First-principles data

m-hafnium oxide, interstitial tantalum atom, charge 0, spin 1/2, about C1 symmetry, nucleus: Hf with 7 O at 2.04 to 2.26 Å, 3.78 Å from the atom with the most spin by r2SCAN on HSE06 geometries -> Voronoi atomic spin population ρ 0.004 electrons
diamond cubic silicon, substitutional zinc, neutral, 2 unpaired electrons, 1e20 defects/cm³ by HSE06 (partly with r2SCAN force constants) + T-matrix and Boltzmann transport (remark: the same calculation in r2SCAN missed its lab check; leaves out scattering by the defect's spin or reorientation; rough, as its electronic state depends on the k-points) -> lattice thermal conductivity κ_L at 200 K 102 W/m·K, lattice thermal conductivity κ_L at 400 K 56.4 W/m·K, lattice thermal conductivity κ_L at 600 K 40.7 W/m·K